According to one-shot HSE06 on r²SCAN+rVV10 orbitals and geometries, a free-standing (112) film of 8 cation layers cut from tetragonal (P42/nmc) ZrO2 (indexed on a 3.6 × 3.6 × 5.2 Å cell, bare) (remark: not checked against measurements) has a total energy of the corresponding bulk phase relative to the bulk m-phase (P21/c) of 96.6 meV per cation.